Calculated properties

reaction Ru(Me-amd)(CO)2* → Ru(Me-amd)(CO)* + CO* on Ru(10-11), Me-amd: N,N'-dimethylacetamidinate by r2SCAN+rVV10//rev-vdW-DF2 (remark: this method puts whole depositions too far uphill; close to its periodic image, so may depend on the cell's size) -> ΔE_r (each adsorbed species calculated separately) -0.36 eV
Mo(PF3)3* → Mo(PF3)2* + PF3* on Mo(110) by r2SCAN+rVV10//rev-vdW-DF2 (remark: this method puts whole depositions too far uphill) -> ΔE_r (each adsorbed species calculated separately) -1.05 eV